Computed values

1. lanthanum palladium platinum silicide (La₂PdPt₃Si₄) [P4̄m2, tetragonal]: r²SCAN ⟨V_Bader⟩(La) 20.1 Å^3, ⟨V_Bader⟩(Pd) 18.9 Å^3, ⟨V_Bader⟩(Pt) 23.7 Å^3, ⟨V_Bader⟩(Si) 13.1 Å^3